| Crystal | Symmetry | Case | Theory | Result | lab value |
|---|---|---|---|---|---|
| Ti₂Nb₂WRu₃ | P4mm | P4mm order with 17% unlike pairs | DFT-HSE06 | density of states within about 0.4 eV of the Fermi level 0.371 states/eV per atom | - |
| TaCoSe₅ | Cmcm | +2.25% uniaxial strain along [100] | DFT-r2SCAN | density of states within about 0.4 eV of the Fermi level 0.603 states/eV per atom | - |
| BaS | P6₃/mmc | +4.5% shear strain between [0001] and [11-20] | TPSS | theoretical smallest direct gap 2.391 eV | unstrained BaS (phase not stated): smallest direct gap = 3.94 eV (2 K, at X) |
| Ti₆Ge₂Si | P6̄2m | - | DFT-PBEsol | volume 15.7 Å³/atom | - |
| Pt8Sn | I4/mmm | - | DFT-r2SCAN | theoretical band gap 0.00 eV | - |
| La₃Ni₂S₆ | I4/mmm | +1.2% biaxial strain in the (001) plane | DFT-PBEsol | volume 21.3 Å³/atom | - |
| C₁₂H₁₆NiO₂S₈ | P1̄ | - | r2SCAN+D3(BJ) | lowest optical phonon at the zone centre (negative if imaginary) 41.47 cm⁻¹ | - |
| Sc₅Ga₃N₈ | Cmmm | - | RPA@r2SCAN | energy of formation -1.32 eV/atom | - |